4H-SiC (P63mc), As on Si's site next to Be on Si's site, 4H polytype, charge 0, spin 1/2, on the hexagonal site of Si and the quasi-cubic site of Si, about C1 symmetry, nucleus: C with 4 Si at 1.89 to 1.90 Å, 2.96 Å from the atom with the most spin by r2SCAN on HSE06 geometries → atomic spin population (Voronoi partitioning) 0.063 electrons
baddeleyite-type HfO₂, S_O-Zr_Hf associate, charge -1, spin 1/2, on the O site with 3 Hf at a mean 2.08 Å, about C1 symmetry, nucleus: Hf with 7 O at 2.05 to 2.26 Å, 5.6 Å from the atom with the most spin by DFT-HSE06 → atomic spin population (Voronoi partitioning) 0.002 electrons, integrated d spin density inside the atomic PAW sphere 0.002 electrons